Calculated properties

crystal & case & theory & remark & result \\
\hline
bare Ru(0001) & reaction Hf(NMe2)4 → Hf(NMe2)3* + NMe2* (Hf(NMe2)4 = tetrakis(dimethylamido)hafnium) at a full inhibitor layer of chlorotrimethylsilane (bound by SiMe3Cl → SiC3H8Cl* + ½ H2; 1.9 per nm²), 1.57 nm² cell & rev-vdW-DF2//r²SCAN+rVV10 & not checked against measurements; other bonds change too; the inhibitors move aside, over an unknown barrier & energy of the adsorbed products relative to the separated reactants -1.73 eV \\
cyclo[CCHCHCH(O)CHCH]* → cyclo[CCCHCH(O)CHCH]* + H* on Mo(110) & - & rev-vdW-DF2 & not checked against measurements & reaction energy at infinite separation of the adsorbed species -0.58 eV \\
*IrH(PF$_{3}$)$_{2}$ → *Ir(PF$_{3}$)$_{2}$ + *H over Ir(111) & - & rev-vdW-DF2 & this method puts whole depositions too far uphill & reaction energy at infinite separation of the adsorbed species 0.03 eV \\
amorphous SiO$_{2}$ film surface with an areal OH density of 4.1/nm² & reaction O-H* + SiMe3(NEt2) → O-SiMe3* + HNEt2 (SiMe3(NEt2) = (diethylamino)trimethylsilane), slab cell with a surface area of 1.45 nm² & optB88-vdW//r²SCAN+rVV10 & not checked against measurements; one patch of a glass that a learned potential made; the reference surface relaxed to a lower form; the slab has a lower form & energy of the adsorbed products relative to the separated reactants -1.81 eV; reaction energy from the separated reactants to the separated products -1.03 eV; energy required to desorb the gaseous product 0.79 eV \\
the reaction Rh(acac)(cod)* → Rh(cyclo[CCH2CH2CHCHCH2CH2CH])(acac)* + H* on Rh(211) & acac: acetylacetonate, cod: 1,5-cyclooctadiene & r²SCAN+rVV10//rev-vdW-DF2 & this method puts whole depositions too far uphill; the slab's lower magnetic state isn't used & reaction energy at infinite separation of the adsorbed species -1.08 eV \\
bare (110) face of tungsten & reaction MoCl5 → MoCl5* (between the inhibitors) at a full inhibitor layer of 1-hexene (bound by BuCHCH2 → C6H11* + ½ H2; 3.4 per nm²), slab cell with a surface area of 1.48 nm² & optB88-vdW//r²SCAN+rVV10 & not checked against measurements; the inhibitors move aside, over an unknown barrier & energy of the adsorbed products relative to the separated reactants -3.35 eV \\
the reaction Pt(CH3)* + H* → Pt* + CH4* on Si-terminated PtSi(011) (axes b < a < c) & - & rev-vdW-DF2 & this method puts whole depositions too far uphill & reaction energy at infinite separation of the adsorbed species 0.54 eV \\
Al(CH$_{3}$)$_{2}$ClI(a) → Al(CH$_{3}$)$_{2}$Cl(a) + I(a) on the Al-terminated (001) face of θ-CuAl$_{2}$ & - & optB88-vdW//rev-vdW-DF2 & this method puts whole depositions too far uphill & reaction energy at infinite separation of the adsorbed species -0.05 eV \\
TiN (100), bare & reaction [C6H5S]* + Ru(EtCp)2 → EtCp* + [C6H5S]Ru(EtCp) (Ru(EtCp)2 = bis(ethylcyclopentadienyl)ruthenium) at a full inhibitor layer of benzenethiol (bound by PhSH → C6H5S* + ½ H2; 2.8 per nm²), less one molecule per cell,, slab cell with a surface area of 1.78 nm² & optB88-vdW//r²SCAN+rVV10 & not checked against measurements & reaction energy from the separated reactants to the separated products 2.81 eV \\
CH$_{3}$NCH$_{2}$(a) → CH$_{2}$NCH$_{2}$(a) + H(a) on the Si-terminated (112) face of the tetragonal polymorph of MoSi$_{2}$ & - & RPBE//rev-vdW-DF2 & not checked against measurements & reaction energy at infinite separation of the adsorbed species -0.37 eV \\
amorphous Ta2O5 with 4.7 OH per nm² & reaction [C6H6N]* + HfCl4 → Cl* + [C6H6N]HfCl3 at a full inhibitor layer of aniline (bound by aniline + OH* → C6H6N* + H2O; 3.9 per nm²), less one molecule per cell,, 1.27 nm² cell & optB88-vdW//r²SCAN+rVV10 & not checked against measurements; one patch of a glass that a learned potential made; the slab has a lower form & reaction energy from the separated reactants to the separated products 0.83 eV \\
amorphous Al$_{2}$O$_{3}$ film surface with an areal OH density of 7.2/nm² & reaction C4H7O2* + H* → C3H8 + CO2* at a full inhibitor layer of butanoic acid (bound by nPrCOOH + OH* → C4H7O2* + H2O; 4.5 per nm²), slab cell with a surface area of 1.11 nm² & optB88-vdW//r²SCAN+rVV10 & r2SCAN+rVV10 missed its lab check on layers' densities and losses; a product that is written as adsorbed lies loose; one patch of a glass that a learned potential made; other bonds change too; the slab has a lower form & reaction energy excluding product desorption 0.43 eV; ΔE$_{rxn}$ (separated products) 0.79 eV; energy required to desorb the gaseous product 0.36 eV \\
amorphous HfO$_{2}$ film surface with an areal OH density of 6.7/nm² & reaction O-H* + AlMe3 → O-AlMe2* + CH4 (AlMe3 = trimethylaluminium), slab cell with a surface area of 1.19 nm² & r²SCAN+rVV10 & not checked against measurements; one patch of a glass that a learned potential made & energy of the adsorbed products relative to the separated reactants -3.44 eV; reaction energy from the separated reactants to the separated products -3.23 eV; energy required to desorb the gaseous product 0.21 eV \\
HCN* → CN* + H* on the Si-terminated NiSi$_{2}$(111) surface & - & r²SCAN+rVV10//rev-vdW-DF2 & not checked against measurements & reaction energy at infinite separation of the adsorbed species -0.26 eV \\